According to HSE06 on r2SCAN geometries, an In atom (with a share of the trapped electrons; neighbours O at 2.13, 2.15, 2.19, 2.22 and 2.46 Å; nearest metal Ga at 2.62 Å; 3.14 Å from the defect) at interstitial H (charge -1; as a hydroxyl; nearest metals Ga at 2.4 Å, Zn at 2.5 Å, In at 2.5 Å, Zn at 3.0 Å and In at 3.0 Å) in amorphous InGaZnO4 of low density (4.75 g/cm³) (remark: such values missed their lab check, which had only other elements; a learned potential made the glass; it may ionize in a larger cell; metals trap two of the electrons, and in HSE06 such forms are almost never as stable as charge +1) has a quadrupole coupling constant C_Q of ¹¹⁵In of -165 MHz and a quadrupolar asymmetry of 0.68.